Simulation summary

Formula & Symmetry & Theory & Result \\
\hline
CdBi$_{2}$ & I4/mmm, No. 139 & r2SCAN+rVV10 & interband ε2 (3 eV) 12; interband ε2 (5 eV) 3.1 \\
Hf2PdAl2 & P4/mbm & r2SCAN & interband ε2 (0.5 eV) 38; interband ε2 (0.75 eV) 25; interband ε2 (1 eV) 23; interband ε2 (1.25 eV) 22; interband ε2 (1.5 eV) 26; interband ε2 (2 eV) 24 \\
Sc$_{6}$Pt$_{5}$Al & P2/m, No. 10 & r2SCAN & interband ε2 (3 eV) 6.3; interband ε2 (5 eV) 15 \\
Mg2Ni2Ga3 & C2/m & r2SCAN & interband ε2 (3 eV) 17; interband ε2 (5 eV) 7.4 \\
CaCu$_{5}$In$_{7}$ & Imm2, No. 44 & r2SCAN & interband ε2 (3 eV) 12; interband ε2 (5 eV) 4.7 \\
Ba$_{2}$SrMg & P4mm, No. 99 & r2SCAN & interband ε2 (0.5 eV) 46; interband ε2 (0.75 eV) 41; interband ε2 (1 eV) 25; interband ε2 (1.25 eV) 20; interband ε2 (1.5 eV) 15; interband ε2 (2 eV) 7.9 \\
Ru4RhAl5 & P4/mmm & r2SCAN & interband ε2 (0.5 eV) 41; interband ε2 (0.75 eV) 11; interband ε2 (1 eV) 6.7; interband ε2 (1.25 eV) 5.8; interband ε2 (1.5 eV) 5.0; interband ε2 (2 eV) 5.0 \\
Tl$_{2}$Sn$_{3}$Se$_{6}$ & C2/m, No. 12 & r2SCAN+rVV10 & interband ε2 (3 eV) 11; interband ε2 (5 eV) 10 \\